Calculated properties

Q: What does r2SCAN+rVV10 give for C22H14N4O4 [P-1, #2]?
A: The bulk over shear modulus is 2.14, the longitudinal sound speed is 4.08 km/s, the transverse sound speed is 2.19 km/s, the mean sound speed is 2.44 km/s, the Debye temperature is 336 K and the minimum lattice thermal conductivity is 1.0 W/(m K).

Q: What does r2SCAN+rVV10 give for C10H15CaNO9P2 [P-1, #2]?
A: The bulk over shear modulus is 2.53, the longitudinal sound speed is 5.04 km/s, the transverse sound speed is 2.56 km/s, the mean sound speed is 2.87 km/s, the Debye temperature is 401 K and the minimum lattice thermal conductivity is 1.2 W/(m K).